Compound  Space group  System  Functional  Result
GaAlO₃  Cm  -3% (010) biaxial strain  PBE  energy relative to the unstrained structure 23.13 meV atom⁻¹; mean in-plane stress (negative in compression) -11.98 GPa
CdZn₂O₃  P3m1  +1% (0001) biaxial strain  PBE  energy relative to the unstrained structure 1.227 meV atom⁻¹; mean in-plane stress (negative in compression) 1.539 GPa
corundum-type Ga₂O₃  -  [0001], [1-100] shear strain component = +4.5%  PET-MAD-S 1.6 (machine-learned potential)  energy relative to the unstrained structure 5.047 meV atom⁻¹; shear stress 3.703 GPa
BaPI  Cc  -1.2% (100) biaxial strain  PBEsol  energy relative to the unstrained structure 0.487 meV atom⁻¹; mean in-plane stress (negative in compression) -0.179 GPa
NbCoTe₂  -  2D slab, +2% equibiaxial in-plane strain  PBEsol  energy relative to the unstrained structure 8.874 meV atom⁻¹; mean in-plane 2D stress (positive = tensile) 2.298 N/m
Mg₃As₂  Pn-3m  +0.8% (001) biaxial strain  LDA  energy relative to the unstrained structure 0.969 meV atom⁻¹; mean in-plane stress (negative in compression) 0.858 GPa
WO3  Cmcm  +3% shear strain between [001] and [100]  PBE  energy relative to the unstrained structure 2.591 meV atom⁻¹; shear stress 1.913 GPa
CdMnSeTe  Cm  -1% (001) biaxial strain  SevenNet-l3i5 (machine-learned potential)  energy relative to the unstrained structure 1.147 meV atom⁻¹; mean in-plane stress (negative in compression) -0.593 GPa